DFT results

1. Cs₂NaVClF₅ in I4mm, no. 107, FM ordering: HSE06 calculated band gap E_g 3.61 eV
2. TaRu₄Al₃ in P4/mmm, no. 123: HISS (remark: without LO-TO splitting) highest Γ-point phonon frequency 371 1/cm